wurtzite-type AlN(0001) capacitor with O-terminated IrO2(100) electrodes at zero bias, 8 cation planes thick, rutile IrO2 strained to fit the film, single domain, planes counted from the interface that the polarization points away from
functional: r2SCAN+rVV10
remark: not checked against measurements; an electrode reconstructed; an interface reacted
cation–anion polar displacement along the film normal in cation plane 7: 0.58 Å
cation–anion polar displacement along the film normal in cation plane 8: 0.41 Å

wurtzite-type GaN(0001) capacitor with Nb-terminated NbN(111) electrodes at zero bias, 8 cation planes thick, rock-salt NbN strained to fit the film, single domain, planes counted from the interface that the polarization points away from
functional: r2SCAN+rVV10
remark: not checked against measurements; an interface reacted
cation–anion polar displacement along the film normal in cation plane 7: 0.65 Å
cation–anion polar displacement along the film normal in cation plane 8: -1.89 Å

a shorted capacitor of wurtzite AlN (0001) between Si-ended CoSi2(001) electrodes, 8 cation planes thick, fluorite-type CoSi2 strained to fit the film, abrupt single-domain model, planes counted from the interface that the polarization points away from
functional: r2SCAN+rVV10
remark: not checked against measurements; an electrode reconstructed
cation–anion polar displacement along the film normal in cation plane 7: 0.61 Å
cation–anion polar displacement along the film normal in cation plane 8: 0.62 Å

a shorted capacitor of wurtzite AlN (0001) between NbO2-ended SrNbO3(001) electrodes, 8 cation planes thick, cubic perovskite SrNbO3 strained to fit the film, abrupt single-domain model, planes counted from the interface that the polarization points away from
functional: r2SCAN+rVV10
remark: not checked against measurements; the electrode is strained by up to 5.7%; an electrode reconstructed
cation–anion polar displacement along the film normal in cation plane 7: 0.58 Å
cation–anion polar displacement along the film normal in cation plane 8: 0.58 Å

tetragonal BaTiO3(001) thin film (space group P4mm) with platinum (001) top and bottom electrodes shorted together, 9 cation planes thick, ending in TiO2, fcc Pt strained to fit the film, abrupt single-domain model, polarity named as it started, planes counted from the interface that the polarization points away from
functional: r2SCAN+rVV10
remark: not checked against measurements; the film lost most of its polarization as it relaxed
cation–anion polar displacement along the film normal in cation plane 7: 0.00 Å
cation–anion polar displacement along the film normal in cation plane 8: 0.00 Å
cation–anion polar displacement along the film normal in cation plane 9: 0.06 Å

a shorted capacitor of wurtzite AlN (0001) between VN(110) electrodes, 8 cation planes thick, rock-salt VN strained to fit the film, abrupt single-domain model, planes counted from the interface that the polarization points away from
functional: r2SCAN+rVV10
remark: not checked against measurements; the electrode is strained by up to 7.3%; an electrode reconstructed
cation–anion polar displacement along the film normal in cation plane 7: 0.58 Å
cation–anion polar displacement along the film normal in cation plane 8: 0.59 Å

(0001)-oriented wurtzite Al0.67Sc0.33N between shorted (111)-oriented aluminum electrodes, 8 cation planes thick, ordered alloy with zigzag chains of the rarer cation, fcc Al strained to fit the film, abrupt single-domain model, with 1/3 N removed and 1/3 O added for each outermost cation at its top interface, polarized toward the top interface, planes counted from the interface that the polarization points away from
functional: r2SCAN+rVV10
remark: not checked against measurements; an electrode reconstructed
cation–anion polar displacement along the film normal in cation plane 7: 0.48 Å

(0001)-oriented wurtzite GaN between shorted (110)-oriented tungsten electrodes, 8 cation planes thick, bcc W strained to fit the film, single domain, planes counted from the interface that the polarization points away from
functional: r2SCAN+rVV10
remark: not checked against measurements; an interface reacted
cation–anion polar displacement along the film normal in cation plane 7: 0.65 Å
cation–anion polar displacement along the film normal in cation plane 8: 0.71 Å

tetragonal PbTiO3(001) thin film (space group P4mm) with silver (001) top and bottom electrodes shorted together, 17 cation planes thick, ending in PbO, fcc Ag strained to fit the film, abrupt single-domain model, planes counted from the interface that the polarization points away from
functional: r2SCAN+rVV10
remark: not checked against measurements; the electrode is strained by up to 5.0%
cation–anion polar displacement along the film normal in cation plane 7: 0.28 Å
cation–anion polar displacement along the film normal in cation plane 8: 0.23 Å
cation–anion polar displacement along the film normal in cation plane 9: 0.28 Å
cation–anion polar displacement along the film normal in cation plane 10: 0.23 Å
cation–anion polar displacement along the film normal in cation plane 11: 0.28 Å
cation–anion polar displacement along the film normal in cation plane 12: 0.23 Å

tetragonal PbZr0.5Ti0.5O3(001) thin film (space group P4mm) with copper (001) top and bottom electrodes shorted together, 17 cation planes thick, ending in (Zr,Ti)O2, ordered alloy, fcc Cu strained to fit the film, abrupt single-domain model, planes counted from the interface that the polarization points away from
functional: r2SCAN+rVV10
remark: not checked against measurements
cation–anion polar displacement along the film normal in cation plane 7: 0.33 Å
cation–anion polar displacement along the film normal in cation plane 8: 0.44 Å
cation–anion polar displacement along the film normal in cation plane 9: 0.33 Å
cation–anion polar displacement along the film normal in cation plane 10: 0.44 Å
cation–anion polar displacement along the film normal in cation plane 11: 0.33 Å
cation–anion polar displacement along the film normal in cation plane 12: 0.44 Å

tetragonal PbTiO3(001) thin film (space group P4mm) with platinum (001) top and bottom electrodes shorted together, 17 cation planes thick, ending in PbO, fcc Pt strained to fit the film, abrupt single-domain model, with La in place of all the outermost cations at its top interface, polarized away from the top interface, planes counted from the interface that the polarization points away from
functional: r2SCAN+rVV10
remark: not checked against measurements
cation–anion polar displacement along the film normal in cation plane 7: 0.41 Å
cation–anion polar displacement along the film normal in cation plane 8: 0.31 Å
cation–anion polar displacement along the film normal in cation plane 9: 0.41 Å
cation–anion polar displacement along the film normal in cation plane 10: 0.31 Å
cation–anion polar displacement along the film normal in cation plane 11: 0.41 Å
cation–anion polar displacement along the film normal in cation plane 12: 0.31 Å

shorted BaTiO3 FeCAP (P4mm phase, (001) orientation) with RuO2-terminated SrRuO3(001) on both sides, 17 cation planes thick, ending in BaO, cubic perovskite SrRuO3 strained to fit the film, abrupt single-domain model, planes counted from the interface that the polarization points away from
functional: r2SCAN+rVV10
remark: not checked against measurements
cation–anion polar displacement along the film normal in cation plane 7: 0.07 Å
cation–anion polar displacement along the film normal in cation plane 8: 0.08 Å
cation–anion polar displacement along the film normal in cation plane 9: 0.07 Å
cation–anion polar displacement along the film normal in cation plane 10: 0.08 Å
cation–anion polar displacement along the film normal in cation plane 11: 0.06 Å
cation–anion polar displacement along the film normal in cation plane 12: 0.09 Å

shorted MIM capacitor with a wurtzite AlN(0001) layer and SrIrO3(001) electrodes (SrO termination), 8 cation planes thick, cubic perovskite SrIrO3 strained to fit the film, abrupt single-domain model, planes counted from the interface that the polarization points away from
functional: r2SCAN+rVV10
remark: not checked against measurements; an electrode reconstructed
cation–anion polar displacement along the film normal in cation plane 7: 0.54 Å
cation–anion polar displacement along the film normal in cation plane 8: 0.49 Å

shorted PbTiO3 FeCAP (P4mm phase, (001) orientation) with SrO-terminated SrRuO3(001) on both sides, 13 cation planes thick, ending in TiO2, cubic perovskite SrRuO3 strained to fit the film, abrupt single-domain model, polarity named as it started, planes counted from the interface that the polarization points away from
functional: r2SCAN+rVV10
remark: not checked against measurements; the film lost most of its polarization as it relaxed
cation–anion polar displacement along the film normal in cation plane 7: 0.07 Å
cation–anion polar displacement along the film normal in cation plane 8: 0.07 Å
cation–anion polar displacement along the film normal in cation plane 9: 0.07 Å
cation–anion polar displacement along the film normal in cation plane 10: 0.07 Å
cation–anion polar displacement along the film normal in cation plane 11: 0.07 Å
cation–anion polar displacement along the film normal in cation plane 12: 0.07 Å

a shorted capacitor of wurtzite ZnO (0001) between Au(111) electrodes, 8 cation planes thick, fcc Au strained to fit the film, abrupt single-domain model, planes counted from the interface that the polarization points away from
functional: r2SCAN+rVV10
remark: not checked against measurements; an electrode reconstructed
cation–anion polar displacement along the film normal in cation plane 7: 0.61 Å
cation–anion polar displacement along the film normal in cation plane 8: 0.66 Å

wurtzite-type Al0.75Sc0.25N(0001) capacitor with N-terminated TaN(111) electrodes at zero bias, 8 cation planes thick, ordered alloy with zigzag chains of the rarer cation, rock-salt TaN strained to fit the film, abrupt single-domain model, planes counted from the interface that the polarization points away from
functional: r2SCAN+rVV10
remark: not checked against measurements; an electrode reconstructed
cation–anion polar displacement along the film normal in cation plane 7: 0.55 Å
cation–anion polar displacement along the film normal in cation plane 8: 0.56 Å

wurtzite-type GaN(0001) capacitor with Ta-terminated TaN(111) electrodes at zero bias, 8 cation planes thick, rock-salt TaN strained to fit the film, single domain, planes counted from the interface that the polarization points away from
functional: r2SCAN+rVV10
remark: not checked against measurements; an interface reacted
cation–anion polar displacement along the film normal in cation plane 7: 0.65 Å
cation–anion polar displacement along the film normal in cation plane 8: -1.92 Å

tetragonal BaTiO3(001) thin film (space group P4mm) with rhodium (001) top and bottom electrodes shorted together, 17 cation planes thick, ending in TiO2, fcc Rh strained to fit the film, abrupt single-domain model, planes counted from the interface that the polarization points away from
functional: r2SCAN+rVV10
remark: not checked against measurements
cation–anion polar displacement along the film normal in cation plane 7: 0.11 Å
cation–anion polar displacement along the film normal in cation plane 8: 0.09 Å
cation–anion polar displacement along the film normal in cation plane 9: 0.11 Å
cation–anion polar displacement along the film normal in cation plane 10: 0.09 Å
cation–anion polar displacement along the film normal in cation plane 11: 0.10 Å
cation–anion polar displacement along the film normal in cation plane 12: 0.08 Å

(0001)-oriented wurtzite AlN between shorted (110)-oriented rhodium electrodes, 8 cation planes thick, fcc Rh strained to fit the film, abrupt single-domain model, planes counted from the interface that the polarization points away from
functional: r2SCAN+rVV10
remark: not checked against measurements
cation–anion polar displacement along the film normal in cation plane 7: 0.57 Å
cation–anion polar displacement along the film normal in cation plane 8: 0.61 Å

wurtzite-type AlN(0001) capacitor with Ti-terminated TiN(111) electrodes at zero bias, 16 cation planes thick, rock-salt TiN strained to fit the film, abrupt single-domain model, planes counted from the interface that the polarization points away from
functional: r2SCAN+rVV10
remark: not checked against measurements
cation–anion polar displacement along the film normal in cation plane 7: 0.59 Å
cation–anion polar displacement along the film normal in cation plane 8: 0.59 Å
cation–anion polar displacement along the film normal in cation plane 9: 0.59 Å
cation–anion polar displacement along the film normal in cation plane 10: 0.59 Å
cation–anion polar displacement along the film normal in cation plane 11: 0.59 Å
cation–anion polar displacement along the film normal in cation plane 12: 0.59 Å

shorted capacitor of wurtzite Al0.67Sc0.33N (0001) on Ti-ended TiN(111) and under Ru(0001), 8 cation planes thick, ordered alloy with zigzag chains of the rarer cation, rock-salt TiN and hcp Ru strained to fit the film, abrupt single-domain model, polarized toward the top interface, planes counted from the interface that the polarization points away from
functional: r2SCAN+rVV10
remark: not checked against measurements; the bottom electrode is strained by up to 5.6%
cation–anion polar displacement along the film normal in cation plane 7: 0.54 Å
cation–anion polar displacement along the film normal in cation plane 8: 0.57 Å

a shorted capacitor of tetragonal (P4mm) BaTiO3 (001) between Au(001) electrodes, 16 cation planes thick, ending in TiO2 below and BaO above, fcc Au strained to fit the film, abrupt single-domain model, polarized toward the top interface, reached by spontaneous reversal from the opposite polarity, planes counted from the interface that the polarization points away from
functional: r2SCAN+rVV10
remark: not checked against measurements
cation–anion polar displacement along the film normal in cation plane 7: 0.15 Å
cation–anion polar displacement along the film normal in cation plane 8: 0.13 Å
cation–anion polar displacement along the film normal in cation plane 9: 0.15 Å
cation–anion polar displacement along the film normal in cation plane 10: 0.13 Å
cation–anion polar displacement along the film normal in cation plane 11: 0.15 Å
cation–anion polar displacement along the film normal in cation plane 12: 0.13 Å

wurtzite-type Al0.67Sc0.33N(0001) capacitor with C-terminated TaC(111) electrodes at zero bias, 8 cation planes thick, ordered alloy with zigzag chains of the rarer cation, rock-salt TaC strained to fit the film, abrupt single-domain model, planes counted from the interface that the polarization points away from
functional: r2SCAN+rVV10
remark: not checked against measurements
cation–anion polar displacement along the film normal in cation plane 7: 0.50 Å
cation–anion polar displacement along the film normal in cation plane 8: 0.53 Å

shorted KNbO3 FeCAP (P4mm phase, (001) orientation) with NiO2-terminated LaNiO3(001) on both sides, 17 cation planes thick, ending in KO, cubic perovskite LaNiO3 strained to fit the film, abrupt single-domain model, planes counted from the interface that the polarization points away from
functional: r2SCAN+rVV10
remark: not checked against measurements
cation–anion polar displacement along the film normal in cation plane 7: 0.07 Å
cation–anion polar displacement along the film normal in cation plane 8: 0.12 Å
cation–anion polar displacement along the film normal in cation plane 9: 0.07 Å
cation–anion polar displacement along the film normal in cation plane 10: 0.12 Å
cation–anion polar displacement along the film normal in cation plane 11: 0.07 Å
cation–anion polar displacement along the film normal in cation plane 12: 0.12 Å